At the MS-PBEl level, Ag4Sn(110) (I4/m) (9.2 Å thick) (remark: doubtful: it includes the strain energy of another functional's geometry) shows a specific surface energy of 0.9 J m⁻².